Calculated properties

Crystal; Symmetry; System; Method; Remark; Result; measured
Si(100)(2×1)-H, one H atop each dimer atom; -; etch step Cl2(g) → Cl (on its neighbour Si) + Cl (on the site's own Si), with the surface's Si-Si (the named bond) parted (the first reaction of Cl2 near the Si-Si dimer bond of (*Si)2(*SiH)SiH), cell area 1.18 nm²; transition-state theory on HSE06-D3(BJ)//r2SCAN+rVV10; "r2SCAN+rVV10 missed its lab check on barriers; another bond may react more easily"; "log10 r (r in s⁻¹ per free site) from the gas phase at 1 Torr, 25 °C -2.5; log10 r (r in s⁻¹ per free site) from the gas phase at 1 Torr, 250 °C -0.1; log10 r (r in s⁻¹ per free site) from the gas phase at 1 Torr, 600 °C 1.2; log10 of the first-order rate constant in s⁻¹ for reaction of the adsorbed reactant at 25 °C 3.6; log10 of the first-order rate constant in s⁻¹ for reaction of the adsorbed reactant at 250 °C 7.3"; -
copper; Fm-3m; (553) face, unreconstructed (111) vicinal; LDA on rescaled PBEsol geometries; not checked against measurements; workfunction 4.97 eV; Cu (Fm-3m): work function = 4.59 eV
the gas-phase reaction HN(CH3)2 + Si(OH)(OSiH3)3 → H2O + Si(OSiH3)3(N(CH3)2); -; "second reactant: a molecular model of a lone silanol; surface modeled: silica"; transition-state theory with Eckart tunneling on ωB97M-V//ωB97X-D3(BJ); not checked against measurements; "log10 of the reaction efficiency k/k_coll at 100 °C in the high-pressure limit -21.0; log10 of the reaction efficiency k/k_coll at 200 °C in the high-pressure limit -18.2; log10 of the reaction efficiency k/k_coll at 300 °C in the high-pressure limit -16.3; log10 of the reaction efficiency k/k_coll at 400 °C in the high-pressure limit -15.0"; -
the gas-phase abstraction Al(CH3)2Cl + OH → Al(CH2)(CH3)Cl + H2O; -; -; ωB97M-V//ωB97X-D3(BJ); -; "ΔH of reaction at 298 K -75.7 kJ mol⁻¹; ΔG_rxn (100 °C, 1 bar) -77.8 kJ mol⁻¹; ΔG_rxn (200 °C, 1 bar) -78.9 kJ mol⁻¹; ΔG_rxn (300 °C, 1 bar) -80.0 kJ mol⁻¹; ΔG_rxn (400 °C, 1 bar) -81.2 kJ mol⁻¹"; -
CO adlayer on the Si-terminated CoSi2(111) surface; -; A = 1.12 nm²; rev-vdW-DF2; not checked against measurements; "average adsorption energy per adsorbate at a coverage of 0.9 nm⁻² (negative if bound) -1.53 eV; average adsorption energy per adsorbate at a coverage of 3.6 nm⁻² (negative if bound) -1.34 eV; average adsorption energy per adsorbate at a coverage of 5.4 nm⁻² (negative if bound) -1.18 eV; average adsorption energy per adsorbate at a coverage of 8.1 nm⁻² (negative if bound) -0.94 eV; average adsorption energy per adsorbate at a coverage of 9.9 nm⁻² (negative if bound) -0.84 eV; average adsorption energy per adsorbate at a coverage of 11.7 nm⁻² (negative if bound) -0.77 eV"; -
layer of NO adsorbed on the molybdenum/silicon-terminated (110) face of tetragonal-phase MoSi2; -; A = 1.25 nm²; harmonic free energies on r2SCAN+rVV10//rev-vdW-DF2; "not checked against measurements; rough, and ignores reactions"; "equilibrium adsorbate coverage at 200 °C, p(NO) = 10 Pa 8.0 per nm²; equilibrium adsorbate coverage at 300 °C, p(NO) = 10 Pa 8.0 per nm²; equilibrium adsorbate coverage at 400 °C, p(NO) = 10 Pa 8.0 per nm²"; -
single Pt adatom on free-standing graphene containing a reconstructed V2(555-777) divacancy; -; transition state for permeation through the layer; r2SCAN+rVV10; -; "vertical distance from the sheet midplane 0.30 angstrom; QB(Pt) 0.57 e; Pt magnetic moment (Hirshfeld) 0.00 μB; total spin magnetic moment 0 μB; nearest-neighbor Pt–C distance 1.95 angstrom; energy required to deform the sheet 9.61 eV"; -
a-InGaZnO4 at a low density of 4.75 g/cm³; -; "Ga atom (neighbours O at 1.80, 1.86 and 1.88 Å; nearest metal Zn at 2.79 Å; 1.78 Å from the defect) with the most spin in its sphere at an O vacancy (charge +1; the missing O was bonded to 2 In and 1 Ga; nearest metals Ga at 1.8 Å, In at 2.3 Å, In at 2.6 Å, Zn at 2.7 Å and Ga at 3.1 Å)"; LAK on r2SCAN geometries; "not checked against measurements; a learned potential made the glass; the isotropic part lacks core polarization; this form is never the stable one in HSE06"; "Ga-69 isotropic HFCC 1811 MHz; principal hyperfine parameter Aii(⁶⁹Ga), smallest by absolute value 1742 MHz; ⁶⁹Ga hyperfine principal value (intermediate in magnitude) 1743 MHz; ⁶⁹Ga hyperfine principal value (largest in magnitude) 1947 MHz"; -
Au1 Li2 Sb1; F-43m; r2SCAN-relaxed structure; r2SCAN + spin-orbit coupling; the lattice has imaginary phonons at 295 K in one or more functionals; average Fermi velocity 5.78 ×10⁵ m/s; -
anatase titania; -; point defect Co(i); r2SCAN; this charge state isn't settled; "Bader charge of the Co atom in charge state +5 1.67 e; Bader charge of the Co atom in charge state +4 1.68 e"; -
AlMe2(OiPr) adsorbed on Ru(0001), with a full layer of H in fcc hollows; -; adsorbed as the whole molecule, 0.99 per square nanometre; r2SCAN+rVV10; at best metastable, as a reacted form is lower in r2SCAN+rVV10; "E_def,surf 0.02 eV; deformation energy of the adsorbate 0.12 eV; interaction energy of the strained adsorbate and surface in the distortion/interaction analysis -0.94 eV; Ec^nl contribution to E_ads -0.62 eV"; -
beta-silicon nitride; P6_3/m; Ge(Si)-V(N) associate, N site type: 3 × Si at mean 1.73 Å, spin polarization 0 μB at q = +1 and 1 μB at q = 0, metastable minimum used for q = +1; HISS + one-dimensional multiphonon theory with HSE06 coupling; such values missed their lab check badly, and real capture can be far faster; direct multiphonon hole capture cross-section at room temperature, charge state 0 7.6e-24 cm²; -